{"formula": "monoclinic (P21/c) HfO2 with Ti on 6.25% of the cation sites", "case": "clamped to the polar phase's (111) plane at +3% biaxial strain, in its own lowest orientation, one quasi-random Hf30Ti2O64 cell", "xc": "LDA", "remark": "not checked against measurements", "⟨ε^S⟩, static relative permittivity": 20.0, "zero-frequency out-of-plane permittivity, strain-clamped, with long axis roughly 55° and twofold axis roughly 55° from the film normal and the normal in the obtuse monoclinic angle": 20.3, "one third of the trace of the optical dielectric tensor": 5.27, "lowest principal static κ at fixed strain": 15.7, "intermediate principal static κ at fixed strain": 21.2, "ε_max^S (static, largest principal value)": 23.0}
{"formula": "cyclo[CH(O)CHCHCHCH]* on Co(0001)", "xc": "rev-vdW-DF2", "shortest O–Co bond length between adsorbate and surface [Å]": 2.02, "shortest C–Co bond length between adsorbate and surface [Å]": 2.03, "O–C bond distance in the adsorbate [Å]": 1.45, "longest C–C bond in the adsorbed species [Å]": 1.55}
{"formula": "the gas-phase protolysis MoH2Cp2 + HCOOH → MoH(HCOO)Cp2 + H2", "xc": "transition-state theory with Eckart tunneling on PW6B95-D3(BJ)//ωB97X-D3(BJ)", "remark": "the same calculation in ωB97M-V missed its lab check on rates", "decadic logarithm of the reaction rate constant in cm³ per molecule per second at 100 °C in the high-pressure limit": -32.2, "decadic logarithm of the reaction rate constant in cm³ per molecule per second at 200 °C in the high-pressure limit": -28.3, "decadic logarithm of the reaction rate constant in cm³ per molecule per second at 300 °C in the high-pressure limit": -25.8, "decadic logarithm of the reaction rate constant in cm³ per molecule per second at 400 °C in the high-pressure limit": -23.9}
{"formula": "substitutional carbon on the silicon site in the vicinity of the polar-face 4H-SiC/SiO2 interface", "case": "0.8 Å into the 4H-SiC from interface 1, the Si face, (0001), of 4H-SiC against SiO2, at a site bonded to 3 C + 1 O", "xc": "r²SCAN", "remark": "one site in one model; shallow levels aren't counted; includes a wider rearrangement of the stack", "favoured charge state with the Fermi energy at the 4H-SiC VBM [e]": 2, "defect charge state with the Fermi level at the conduction band edge of 4H-SiC [e]": -1}